At the PET-OMat-S+D3(BJ) (machine-learned potential) level, MgBa2S2Cl2 in No. 139 shows a wavenumber of the lowest-lying optical phonon at the Brillouin zone centre (negative if imaginary) of 50.63 1/cm.
At the rVV10 level, VNb3O10 in No. 6 shows a heat of formation of -2.68 eV/atom.